First-principles data

compound & space group & case & functional & remark & r2SCAN dissociative adsorption energy of H$_{2}$S (adjacent fragments) [eV] \\
\hline
monoclinic Mn$_{3}$Pd$_{5}$CuPb & #12 & (0 0 1) slab & r²SCAN & on (001), S next to Pd, H to Cu and Pd & -0.53 \\